First-principles data

Crystal & Case & Theory & Remark & Result \\
\hline
amorphous GaZnO_x (Ga/Zn = 1/1) & O atom (bonded to 3 Ga; 2.75 Å from the defect) at interstitial H (charge -1; as H on metal; nearest metals Ga at 1.5 Å, Zn at 2.8 Å, Zn at 2.9 Å, Ga at 3.1 Å and Ga at 3.2 Å) & r2SCAN & not checked against measurements; a learned potential made the glass; usually not the lowest form at this charge; without the cell's charged background, about 0.2 eV higher per unit of positive charge; with the core hole its sign may differ & initial-state O 1s core-level binding energy shift relative to the O average in the defect-free film 0.32 eV; defect-induced initial-state shift in the O 1s binding energy of the same atom -0.18 eV \\
a shorted capacitor of wurtzite Al0.67Sc0.33N (0001) between Mo(110) electrodes & 8 cation planes thick, ordered alloy with zigzag chains of the rarer cation, bcc Mo strained to fit the film, abrupt single-domain model, polarized from bottom to top, with one N vacancy in the layer of cation plane 6 from the bottom, one per 83 Å², neutral cell, planes counted from the interface that the polarization points away from & r2SCAN+rVV10 & not checked against measurements & cation ⟨q_Bader⟩ in cation layer 7 2.22 e; cation ⟨q_Bader⟩ in cation layer 8 2.01 e \\